Calculated properties

| crystal | case | functional | remark | electric quadrupole coupling constant C_Q of the O-17 nucleus [MHz] |
|---|---|---|---|---|
| amorphous InGaZnO4 (cooled at 270 K/ps) | O atom (bonded to 3 In; 2.75 Å from the defect) at an O vacancy holding two H (charge 0; as two H on metals; the missing O was bonded to 2 In and 2 Zn; nearest metals Zn at 1.8 Å, Zn at 2.0 Å, In at 2.2 Å, Ga at 3.4 Å and Ga at 3.5 Å) | LAK on r²SCAN geometries | such values missed their lab check; a learned potential made the glass; includes a lasting rearrangement of the glass | 5.28 |